First-principles data

1. copper (space group Fm-3m), decohesion at a (111) layer of bismuth atoms substituting for copper, bismuth sheet of 18.09 atoms per nm², i.e. 1 per primitive 1×1 cell, uncharged cell, split between atomic planes separated by 2.06 Å, surface then relaxed with the bismuth on it: r²SCAN Bader charge of Bi 0.03 e, shortest Bi-Bi distance 2.527 Å, height of Bi above the outermost host atom 2.95 Å
2. a Si dangling bond (backed by two Si and one O) near the interface of Al2O3 on Si(001), 0.6 Å into the Si from interface 1, the upper (001) face of Si against Al2O3, total charge 0, reaction: among the atoms of Si-H + HCl, a step that breaks Si-H and O-H and forms Si-Cl, Al-O and H-H: HISS + transition-state theory with a kT/h prefactor (remark: one path at one site in one model; a more direct path may be much lower; the products have a lower arrangement; not checked against measurements) log10 of the zero-point-corrected reverse rate per second (at 125 °C) 4.0, log10 of the zero-point-corrected reverse rate per second (at 400 °C) 7.9
3. (100)-oriented Si₀.₅Ge₀.₅ with a bare surface (tilted dimers, p(2×2) superstructure), F atom (bonded to Si of the surface) of reacted WF6 (split into F5W (on Ge and Si) and F (on Si)), at a coverage of 0.82/nm²: PBEsol ΔSCF on r2SCAN+rVV10 geometries (remark: its lab check passed, but had no case like this; one random arrangement of the alloy; other products may be lower; less sure, as electrons probably drifted into a level that the hole pulls down) core-level F 1s binding energy (from the vacuum level of the adsorbate-free surface, calibrated to one measured line) 690.19 eV
4. I-adsorbed Si(100) (θ = 10.2 I/nm², clean starting surface: p(2×2), buckled dimers), removal of one surface atom as SiI4(g), A = 1.18 nm² per surface cell: rev-vdW-DF2//r2SCAN+rVV10 (remark: not checked against measurements; a rebuilt layer, which a real surface needn't reach; an upper bound) removal energy (at the easiest site found, with any ligands taken from the surface) 1.36 eV
5. dititanium nitride (space group P4₂/mnm), solute Zn atoms, rich limits from the elemental reference phases or the onset of spontaneous vacancy formation, neglecting secondary compound phases: r²SCAN (remark: not checked against measurements) equilibrium activation energy of diffusion as an interstitial, from its most stable site (Ti-rich) 1.07 eV, equilibrium activation energy of diffusion as an interstitial, from its most stable site (N-rich) 3.06 eV
6. (110) silicon with HfO₂ over an interlayer of SiO₂, Hf atom (bonded to 5 O at 2.02 to 2.11 Å; 3.3 Å from the defect's centre; 3.5 Å into the amorphous HfO2 from the SiO2/HfO2 interface nearest the channel's lower face) at interstitial H (charge +1; 5.2 Å into the amorphous HfO2 from the SiO2/HfO2 interface nearest the channel's lower face) in a stack: HSE06 (remark: one small model of the interface; includes a wider rearrangement of the stack) intrinsic-atomic-orbital (IAO) charge of Hf (ground state) 1.58 e
7. Zn6 cluster on Mo(110), lowest-energy structure found, unreacted with the surface: RPBE (remark: the same calculation in r2SCAN+rVV10 missed its lab check) binding energy per atom against isolated adatoms (positive if bound) 0.14 eV, energy to detach one atom as an isolated adatom 0.21 eV, energy per atom relative to the bulk metal -0.53 eV, binding energy per atom against free atoms (positive if bound) 1.27 eV, energy to split into adsorbed clusters of 4 and 2 atoms 0.31 eV, energy to split into adsorbed clusters of 3 and 3 atoms 0.32 eV
8. low-density a-InGaZnO₄ model with ρ = 4.75 g·cm⁻³, O atom (neighbours Ga at 1.84 Å (which has 4 O), In at 2.12 Å (5 O), In at 2.12 Å (5 O)), quenched structure 5, no defects, broadening of 1 eV, energy axis shifted so the ZnO peak matches experiment: r2SCAN with a full core hole (remark: such values missed their lab check; a learned potential made the glass) onset of the O K-edge absorption (where the cross-section reaches 0.25 Mb) 532.07 eV, centroid of the O K-edge absorption (over 528 to 548 eV) 538.20 eV, peak energy of the O K-edge absorption (1st of 2 peaks) 533.1 eV, peak energy of the O K-edge absorption (2nd of 2 peaks) 536.1 eV